First-principles data

scalar-relativistic MP2 predicts that an isolated pair of neutral Li and I atoms (lowest electronic state found, head-on collision, by centre-of-mass energy) (remark: not checked against measurements) has a distance of closest approach (at 1000 eV) of 0.3396 Å and a distance of closest approach (at 3000 eV) of 0.2061 Å.